Computed values

formula, case, method, remark, isotropic hyperfine constant a(²⁹Si) [MHz], anisotropic HF interaction constant b for ²⁹Si (defined by A∥ = a + 2b) [MHz]
4H-SiC, "Rh replacing Si, 4H polytype, charge -2, spin 3/2, on the hexagonal site of Si, about C3v symmetry, nucleus: Si with 4 C at 1.82 to 1.91 Å, 3.09 Å from the atom with the most spin, mean of 3 alike", PBEsol on HSE06 geometries, the isotropic part lacks core polarization, -7.10, 0.35
Si, "substitutional Au atom complexed with a substitutional Sn atom, charge +1, spin 1, about C3v symmetry, nucleus: Si with 3 Si at 2.34 to 2.37 Å and 1 Sn at 2.54 Å, 4.24 Å from the atom with the most spin, mean of 3 alike", DD-PBE0 on HSE06 geometries, the ground state is unsure; the isotropic part lacks core polarization, -2.06, -1.65